Simulation summary

Ni₃Si (space group Pm3̄m, no. 221), Ar bound to the Ni vacancy
functional: PBEsol on rescaled r2SCAN geometries
remark: not checked against measurements; the lowest interstitial has a host atom off its site, which may take a high barrier to reach; in the undisturbed crystal it would dissolve less, bind to vacancies more strongly and perhaps move faster; the small cell strains the interstitial, raising its energy
log10 of the vacancy-to-host-atom ratio at which half of the argon is trapped at 100 °C: -64.3
log10 of the vacancy-to-host-atom ratio at which half of the argon is trapped at 400 °C: -35.3
log10 of the vacancy-to-host-atom ratio at which half of the argon is trapped at 800 °C: -21.9

ScAl (space group Pm3̄m, no. 221), Ar bound to the Sc vacancy
functional: PBEsol on rescaled r2SCAN geometries
remark: not checked against measurements
log10 of the vacancy-to-host-atom ratio at which half of the argon is trapped at 100 °C: -47.9
log10 of the vacancy-to-host-atom ratio at which half of the argon is trapped at 400 °C: -26.7
log10 of the vacancy-to-host-atom ratio at which half of the argon is trapped at 800 °C: -16.9